Calculated properties

PBE0-D3(BJ)//ωB97X-D3(BJ) predicts that the pre-reactive complex for the protonolysis reaction PtClF(CO)2 + HF → PtF2(CO)2 + HCl in the gas phase (singlet) (remark: not checked against measurements) has an enthalpy relative to the separated reactants at 298 K of -41.3 kJ/mol.

r2SCAN on HSE06 geometries predicts that a defect pair of a F interstitial defect and antisite Si on the C sublattice in 4H-carborundum (4H polytype, charge 0, spin 1/2, on the hexagonal site of C, about Cs symmetry, nucleus: C with 4 Si at 1.85 to 1.91 Å, 3.19 Å from the atom with the most spin, mean of 2 alike) (remark: this charge is never the stable one) has a spin density integrated over the atom's Voronoi cell of 0.041 electrons.

ωB97M-V//r2SCAN+rVV10 gives the reaction Zn(C2H5)2(g) + H* → ZnC2H5* + C2H6(g) (exchange with a surface group; the molecule's C atom bonds to the surface group's H atom, and the rest of the molecule stays on the surface) at a surface N atom on H-terminated GaN(000-1) (H on three top atoms in four, 1.05 nm² cell) (remark: not checked against measurements) an E_ads before reaction (negative = bound) of -1.31 eV, a reaction energy after desorption of the gaseous product, relative to the separated reactants of -0.88 eV, a reaction energy ΔE, separated reactants → adsorbed products (before desorption) of -1.20 eV and a desorption energy of the volatile product of 0.32 eV.

r2SCAN molecular dynamics predicts that the recoil ejection of HfBr from the surface of m-HfO2(-111) surface, modified from bare by replacing O with 2 Br (0.8 nm⁻²) (kick along the outward normal to the group HfBr as a whole with ligands that it shared with its neighbours, which has 6 Hf-O and 1 Br-Hf bonds to the surface and whose Hf lies 2.67 Å below the highest atom, 1.31 nm² cell at 0 K, one trajectory after a recoil of 20.61 eV) has a polar emission angle of HfBrO2 on clearing the surface of 16 degrees, a translational kinetic energy of HfBrO2 parallel to the surface at the moment of escape of 0.26 eV, an internal kinetic energy E_kin,int of HfBrO2 on clearing the surface of 1.48 eV, a kinetic energy of the substrate when the HfBrO2 group clears the surface of 2.45 eV and a displacement of the most displaced slab atom as the departing HfBrO2 clears the surface of 1.42 angstrom.

r2SCAN ΔSCF on r2SCAN+rVV10 geometries predicts that a surface Al atom (bonded to 4 O, and to N of the adsorbate; 1.8 Å below the adsorbate-free surface's top heavy atom) beside intact adsorbed Zr(NMe2)4 on am-Al2O3 with a surface OH concentration of 7.2 per nm² (coverage 0.45 per nm²) (remark: its lab check passed, but had no case like this; one small patch, and a learned potential made the glass; the surface is metastable, as it has a lower form; at best metastable, as a reacted form is lower) has an Al 2p3/2 CLS relative to the substrate component of 0.20 eV, an initial-state contribution to the Al 2p3/2 core-level shift relative to the substrate peak of 0.29 eV and a final-state (screening) contribution to the Al 2p3/2 binding energy shift from the substrate line of -0.09 eV.

r2SCAN+rVV10 on rescaled rev-vdW-DF2 geometries predicts that Pt in place of one N atom 2.1 Å below the TiN(100) surface (remark: the same calculation in rev-vdW-DF2 missed its lab check on pure metals) has an E_f(Pt_N) with μ_Pt from bulk Pt and μ_N = E(NH3, g) − 3/2 E(H2) of 6.25 eV and an energy of segregation from the corresponding site 4.3 Å deep to this site (negative if favorable) of -0.35 eV.

rev-vdW-DF2 predicts that the reaction Co(tmeda)Cl2* → Co(tmeda)Cl* + Cl* on Co/Si-terminated CoSi(100) precovered with 14.1 Si per nm² (1.56 nm² cell, tmeda: tetramethylethylenediamine) (remark: this method missed its lab check on clean surfaces' barriers; the surface itself rearranges; an adsorbed state may be short-lived) has an activation energy from the adsorbed reactant of 0.14 eV.

HSE06 on r2SCAN geometries gives Zn2SnO4 (P4122) with 6.25% of the Zn sites occupied by Ti (1.5×10²¹ cm⁻³) (periodic array of neutral dopants, site beside 6 O, at the undoped r2SCAN lattice, site symmetry 2, no spin-orbit coupling) (remark: not checked against measurements) a computed mean position of the majority-spin Ti d level in the band gap with respect to the valence band top of 2.53 eV, a computed bottom of the Ti d level in the majority-spin channel within the bandgap, relative to the valence band maximum of 2.51 eV, a computed upper edge of the majority-spin Ti d in-gap level relative to the VBM of 2.54 eV, an occupancy of the majority-spin Ti d-like gap state of 100 % and a percentage of the majority-spin Ti d level in the gap residing on Ti of 86 %.

hybrid DFT (HSE06) predicts that a defect pair of Na replacing Zn and Na replacing Zn in wurtzite zinc monoxide (in its lowest form at each charge) (remark: the pair may not be bound; not checked against measurements) has an Ω_rel for q = -2 with EF at the valence-band maximum of 10.6 Å^3, a relaxation volume at charge -2, Fermi level at the bottom of the conduction band of 5.4 Å^3, a slope of defect formation energy vs. (001) biaxial tensile strain, charge state -2, Fermi level at VBM of -118 meV/%, a strain derivative of the defect formation energy for uniaxial stress along [100] (tensile strain positive), charge state -2, EF at the VBM, minimum over defect orientations of -34 meV/% and an upper limit over orientations of the formation energy vs. tensile strain slope, uniaxial stress along [100], charge -2, Fermi energy at the valence band edge of -33 meV/%.

DFT (r2SCAN) gives Ni on Ti's site in rutile TiO2 (P42/mnm) (net spin 1 μB at charge -1 and 2 μB at charge -2) (remark: depends on the cell's size; such energies were too low in their lab check) a vertical emission energy for radiative electron capture at charge state -1 of 0.68 eV.

r2SCAN+rVV10 predicts that an N atom (bonded to N) of intact adsorbed N2O on hydroxylated (-111) surface of monoclinic ZrO2 with 4.5 bridging OH groups per nm² (coverage 0.75 per nm²) has a d_N-N of 1.12 angstrom and a perpendicular height above the outermost heavy atom of the adsorbate-free substrate of 2.1 angstrom.

ωB97M-V/SMD//B3LYP-D4 predicts that the oxidation of the Si–H bond in SiH3-H by H2SO5 in aqueous solution (3 further explicit waters, etchant at 1 mol/L, its parts already together, one-step oxidation) (remark: this method missed its lab check; B3LYP-D4 and ωB97M-V disagree, so the saddle may be misplaced; probably too high, as this functional overestimates saddles with a long O-O bond) has a free energy of activation ΔG_act (25 °C, max. rise from reactants or any prior minimum) of 154.0 kJ/mol and a log10 of the per-bond transition state theory rate in s⁻¹ at 25 °C with 1 M preformed etchant complex of -14.2.